Calculated properties

- Sc2CoGaGe (C2/m), -1.5% uniaxial strain along [100]: MACE-MPA-0 (machine-learned potential) strain energy 1.362 meV/atom, uniaxial normal stress (compression negative) -1.724 GPa
- ScSiSe3 (R-3), +4.5% biaxial strain in the (0001) plane: PET-MAD-S 1.6+D3(BJ) (machine-learned potential) strain energy 35.70 meV/atom, ⟨σ∥⟩ (tension positive) 5.048 GPa
- chalcopyrite CuGaS2 (I-42d), +1.5% uniaxial strain along [100], other dimensions held: hybrid DFT (HSE06) (remark: doubtful: two programs disagree under PBEsol) strain energy 1.226 meV/atom
- 36H-SiC, +4.5% shear strain between [0001] and [11-20]: PET-MAD-S 1.6+D3(BJ) (machine-learned potential) strain energy 9.576 meV/atom, shearing stress (τ) 6.740 GPa
- Co2AuSn (P4/mmm), +2% biaxial strain in the (100) plane: DFT (r2SCAN) (remark: doubtful) strain energy 4.841 meV/atom, ⟨σ∥⟩ (tension positive) 2.555 GPa
- V5MnSi2 (P-4m2), +1.5% uniaxial strain along [001], other dimensions held: PET-MAD-S 1.6 (machine-learned potential) strain energy 2.778 meV/atom, uniaxial normal stress (compression negative) 4.966 GPa
- ordered In0.4Ga0.6P0.8Sb0.2 (R3m), -4.5% uniaxial strain along [11-20], other dimensions held: DFT (r2SCAN) strain energy 21.36 meV/atom, uniaxial normal stress (compression negative) -6.450 GPa
- ordered Ba0.5Sr0.5TiO3 (P4mm), +0.8% biaxial strain in the (001) plane: DFT (PBEsol) strain energy 1.451 meV/atom, ⟨σ∥⟩ (tension positive) 2.588 GPa
- LuFeGe2 (Cmcm), -3% biaxial strain in the (001) plane: MACE-MPA-0 (machine-learned potential) strain energy 4.175 meV/atom, ⟨σ∥⟩ (tension positive) -0.825 GPa
- Cu5AgP (P4/mmm), +4.5% shear strain between [110] and [001]: PET-OMat-S (machine-learned potential) strain energy 2.695 meV/atom, shearing stress (τ) 1.421 GPa
- Cu2HfSSe2 (C2/m), +1.2% uniaxial strain along [010]: DFT (PBEsol) strain energy 0.791 meV/atom, uniaxial normal stress (compression negative) 1.124 GPa
- Al7P2As3Bi2 (R3m), +1.6% biaxial strain in the (0001) plane, other dimensions held: SevenNet-0 (machine-learned potential) strain energy 4.953 meV/atom, ⟨σ∥⟩ (tension positive) 1.930 GPa